r²SCAN+rVV10 gives the reaction Zn-O-H* + SiH(NMe2)3 → Zn-O-SiH(NMe2)2* + HNMe2 (next cycle's ligand exchange; following O-H* + ZnMe2 → O-ZnMe* + CH4 and then O-ZnMe* + H2O → O-Zn(OH)* + CH4; the grafted Zn is bonded to one O and one OH of the surface) on α-cristobalite SiO2(101) with 4.9 single silanols per nm² (1.63 nm² cell) (remark: the reference surface relaxed to a lower form; so low a frequency is only rough) a lower limit on ν_i of the TS imaginary mode of 44 cm^-1.